Computed values

Ag2SeO4 (Fddd), (001) surface plane, 9.4 Å thick film | HSE | electron affinity 4.83 eV
Mn2Ge (P63/mmc) | GGA-PBEsol | D(E) averaged from about 0.4 eV below to about 0.4 eV above EF 0.958 states/eV per atom | spin polarisation of the electronic states near the Fermi level -12.04 % | maximum site-projected spin moment 2.151 μ_B
PbSr4S5 (I4/mmm) | GGA-PBEsol | Debye temperature from elastic constants 300.4 K
Cr2O3 (Immm) | SOGGA (remark: not the ground state) | maximum site-projected spin moment 2.814 μ_B; vs lab value: Cr2O3 (corundum, R-3c): ordered moment 2.8 μB (for Cr, neutron diffraction)
Ba2TlPCl2 (P-6m2), neutral Cl-on-P antisite, 24-atom cell, from the pure elements | GGA-PBEsol | energy of formation -2.91 eV
spinel VMg2O4, C(O) center, 1 out of 16 | GGA-PBEsol | D(E) averaged from about 0.4 eV below to about 0.4 eV above EF 0.278 states/eV per atom | spin polarisation of the electronic states near the Fermi level 92.12 % | cell spin magnetic moment 2 μ_B | maximum site-projected spin moment 0.650 μ_B
Mg2Cd2S3Se (Cmmm), neutral S vacancy (next to 4 Cd and 2 Mg), 32-atom cell, from the pure elements | r²SCAN+D3(BJ)-ATM | energy of formation 3.06 eV
Ga2AgPd2Sc (P-3m1), (10-10) surface plane, 7.6 Å thick film | HSE | workfunction 4.52 eV
Lu3TlC (Pm-3m), La substituting for Lu, 1 in 24 | PET-OMat-S (machine-learned potential) | energy of substitution 0.88 eV
RuCaO3 (R-3c), (11-20) surface plane, 5.5 Å thick film | GGA-PBEsol | average nearest-neighbour interatomic distance 1.986 angstrom | film thickness (nucleus to nucleus) 4.855 angstrom | minimum interatomic distance 1.846 angstrom
Cu2CaO4 (I4_1/a), Lu(Ca) center, 1 out of 4 | r²SCAN | theoretical maximum bandgap in the neighbourhood of the Fermi energy 0.830 eV | theoretical E_gap (HOMO-LUMO) 0.000 eV
Cu2SiS3 (Cmc2_1), (110) surface plane, 16.3 Å thick film | HISS | theoretical bandgap energy 2.96 eV; vs lab value: bulk Cu2SiS3 (phase not stated): band gap 2.56 eV
CuNiTe (F-43m) | GGA-PBEsol | min. optical phonon freq. at Γ (imag. as negative) 127.9 cm^-1
HfMo2N3 (P6322) | r²SCAN | D(E) averaged from about 0.4 eV below to about 0.4 eV above EF 0.404 states/eV per atom
Sn3HfS5Se3 (Pm), V(Se)⁰ center (next to 1 Hf and 2 Sn), pure-element reservoirs, 36-atom supercell | r²SCAN+D3(BJ)-ATM (remark: doubtful: it includes the strain energy of another functional's geometry) | energy of formation 2.10 eV
AgPd2Hf (P4/mmm), V(Ag)⁰ center, pure-element reservoirs, 32-atom supercell | PET-OMat-S (machine-learned potential) | energy of formation 0.96 eV
MoCuO4-III, (010) surface plane, 14.5 Å thick film | HSE (remark: not the ground state) | average nearest-neighbour interatomic distance 1.814 angstrom | film thickness (nucleus to nucleus) 14.09 angstrom | minimum interatomic distance 1.707 angstrom
Ti4AgZn (P4/mmm), (110) surface, 8.3 Å film | GGA-PBEsol | theoretical bandgap energy 0.00 eV
Al2PdTi3 (Cmmm), (100) surface plane, 7.6 Å thick film | HSE (remark: doubtful: it includes the strain energy of another functional's geometry) | specific surface energy 1.94 J/m²
wolframite-type NbInO4, Te(In) center, 1 out of 4 | TASK | cell spin magnetic moment 1 μ_B | maximum site-projected spin moment 0.311 μ_B
Ga2B4As3Sb3 (P3m1), V(As)⁰ center (next to 1 B), simulation box of 36 atoms | PBEsol+SOC | maximum site-projected spin moment 0.215 μ_B | max. abs. orbital moment on a single atom 0.001 μ_B
CuSrGe (P-6m2) | HSE | D(E) averaged from about 0.2 eV below to about 0.2 eV above EF 0.481 states/eV per atom | average vF 6.029 10⁵ m/s
A15 V3Pd (Pm-3n), Mo substituting for V, 1 in 24 | r²SCAN | unit-cell edge length a 4.790 angstrom | mean distance between the dopant and its 14 nearest neighbours 2.799 angstrom | relative change in volume per atom 0.584 %
In4Ga2AlP7 (Cm), neutral Al-on-P antisite (site 3 of 7), 42-atom cell | DD-r²SCANH (remark: doubtful) | cell spin magnetic moment 2 μ_B